Computed values

* Ag₂NiF₄ [Pbam, No. 55]: r2SCAN net spin moment 0.00 Bohr magnetons per atom
* K₆MgTe₄ [P6₃mc, No. 186]: r2SCAN+rVV10 net spin moment 0.00 Bohr magnetons per atom
* Y₂NiRu₃ [R3̄m, No. 166]: r2SCAN net spin moment 0.00 Bohr magnetons per atom
* Sr₂ZnTeO₆ [C2/m, No. 12]: r2SCAN net spin moment 0.00 Bohr magnetons per atom
* NiGeP [P2₁/c, No. 14]: r2SCAN net spin moment 0.00 Bohr magnetons per atom
* cubic SrVO3 [Pm-3m]: r2SCAN+U net spin moment 0.20 Bohr magnetons per atom
* half-Heusler HfNiSn: r2SCAN net spin moment 0.00 Bohr magnetons per atom
* U2V2O11 [P21/c]: r2SCAN net spin moment 0.00 Bohr magnetons per atom
* SmTiGe [I4/mmm, No. 139]: r2SCAN (remark: 4f moments left out) net spin moment 0.65 Bohr magnetons per atom
* CsK(OH)2 [P21]: r2SCAN+rVV10 net spin moment 0.00 Bohr magnetons per atom
* Rh₂CrSn [I4/mmm, No. 139]: OFR2 net spin moment 0.00 Bohr magnetons per atom
* Ba₂La₂MgTiO₈ [Cmmm, No. 65]: HSE06 net spin moment 0.00 Bohr magnetons per atom
* RaPd3P2 [C2/m]: r2SCAN net spin moment 0.00 Bohr magnetons per atom
* Fe₇Co₂ [P3̄m1, No. 164]: r2SCAN net spin moment 2.45 Bohr magnetons per atom
* D023 HfAl₃: r2SCAN net spin moment 0.00 Bohr magnetons per atom
* K₂V₃O₈ fresnoite: r2SCAN (remark: the magnetic order is undecided) net spin moment 0.08 Bohr magnetons per atom
* pyrochlore Sc₂Ge₂O₇: r2SCAN net spin moment 0.00 Bohr magnetons per atom
* LaFe₁₂B₆ [R3̄m, No. 166]: r2SCAN net spin moment 1.36 Bohr magnetons per atom
* LiPd₂Bi [Fm3̄m, No. 225]: r2SCAN+rVV10 net spin moment 0.00 Bohr magnetons per atom
* TiTaO₄ [I4₁md, No. 109]: r2SCAN+U net spin moment 0.00 Bohr magnetons per atom
* NiIrSi [F-43m]: r2SCAN net spin moment 0.00 Bohr magnetons per atom
* Sc₄SbTe₄ [I4/m, No. 87]: r2SCAN net spin moment 0.00 Bohr magnetons per atom
* SrPd [Cmcm, No. 63]: r2SCAN net spin moment 0.00 Bohr magnetons per atom
* Fe₅Ir₇ [Cmmm, No. 65]: r2SCAN net spin moment 0.18 Bohr magnetons per atom
* In₃AlP₄ [I4̄2m, No. 121]: r2SCAN net spin moment 0.00 Bohr magnetons per atom
* WMo [Fd3̄m, No. 227]: r2SCAN net spin moment 0.00 Bohr magnetons per atom
* Ni₅Si₃ [P6₃/mcm, No. 193]: r2SCAN net spin moment 0.00 Bohr magnetons per atom
* SrAg₈Ga₄ [I4/mmm, No. 139]: r2SCAN net spin moment 0.00 Bohr magnetons per atom